Calculated properties

crystal, case, method, remark, local magnetic moment on the Li atom from Hirshfeld partitioning [μB], N↑ − N↓ [μB]
one Li atom on free-standing graphene with a divacancy whose 4 rim atoms are replaced by O, where it lands, r²SCAN+rVV10, the spin state depends on the k-mesh, 0.00, 0